r2SCAN molecular dynamics run on Si(100)-(2×1), with one NH2 and one H on each dimer, and every NH2 on the same side of the row, recoil ejection of Si from the surface, kick along the outward normal to the Si atom, which has 4 Si-Si bonds to the surface and lies 3.49 Å below the highest atom, 1.18 nm² cell at 0 K, one trajectory after a recoil of 13.48 eV finished: magnetization integrated over the atomic spheres of the Si at 5.71 fs = 0.00 Bohr magnetons, magnetization integrated over the atomic spheres of the Si at 12.06 fs = 0.00 Bohr magnetons, magnetization integrated over the atomic spheres of the Si at 18.11 fs = 0.00 Bohr magnetons, magnetization integrated over the atomic spheres of the Si at 26.26 fs = 0.00 Bohr magnetons, magnetization integrated over the atomic spheres of the Si at 34.95 fs = 0.03 Bohr magnetons, magnetization integrated over the atomic spheres of the Si at 45.81 fs = 0.25 Bohr magnetons